Computed values

At the DFT (PBEsol) level, a neutral La interstitial (La_i) in LaZn2Al2 in #139 (relative to the pure elements, supercell of 25 atoms) shows a defect formation energy of 5.6 eV. At the rVV10 level, a neutral Zr monovacancy (V_Zr) in ZrBr2I2 in #15 (supercell of 30 atoms) (remark: doubtful: the result may have an error that comes from the set-up or the analysis) shows a mean radial shift ⟨Δr⟩ of the defect's first neighbours (negative if inward) of -0.844 Å. At the HSE06 hybrid DFT level, substitutional Zn on the Ni site (Zn_Ni) in PdNi2S4 in #141 (1 of 8 replaced) (remark: doubtful: it includes the strain energy of another functional's geometry) shows a ΔE_sub of 0.6 eV. According to DFT-LDA, the (001) surface of CsTeSe3 in P21/c (19.6 Å film) has a valence band maximum below the vacuum level of 4.1 eV. According to HSE06 hybrid DFT, ZrAuGaSn in #47 has a DOS within ~0.4 eV of EF of 0.362 states/eV per atom. According to r2SCAN+SOC, substitutional Cd on the Ga site (Cd_Ga) in ordered BaGa0.5Al0.5 in #160 (1 of 7 replaced) has a DOS within ~0.4 eV of EF of 0.803 states/eV per atom. At the DFT (PBEsol) level, the Mg2CuAs2O8 (001) surface in #2 (18.6 Å thick film) shows a maximum local spin moment of 0.624 μB. According to DFT-LDA, substitutional Bi on the Sn site (Bi_Sn) (site 1 of 2) in MgGeSn2O6 in #146 (1 of 8 replaced) has a calculated largest gap near EF of 1.563 eV and a calculated HOMO-LUMO energy gap ΔEHL of 0.000 eV. According to DFT-LDA, a (10-10) surface slab of BaCu2Al (with a thickness of about 7 Å, orientation given in the ordered crystal's own axes) has a DOS within ~0.2 eV of EF of 0.536 states/eV per atom. According to r2SCAN meta-GGA, a neutral In monovacancy (V_In) (4-fold site) in Sr3In7Ga4 in #2 (supercell of 28 atoms) has a maximum host-atom displacement of 0.258 Å. According to HSE06 hybrid DFT, a (10-10) surface slab of Ti6Bi2P (thickness t ≈ 12 Å (ordered-cell indices), Sc substitution at the outermost Ti sites) has a calculated band gap of 0.0 eV. At the PET-OMat-S (machine-learned potential) level, LiGeBiTe3 in #156 shows a polycrystalline shear modulus in the Voigt-Reuss-Hill approximation of 16.51 GPa, an isotropic Young's modulus in the Voigt–Reuss–Hill (VRH) scheme of 41.82 GPa, an elastic stiffness constant C11 of 54.76 GPa, an elastic stiffness constant C12 of 16.77 GPa, an elastic stiffness constant C13 of 18.99 GPa and an elastic stiffness constant C33 of 49.60 GPa.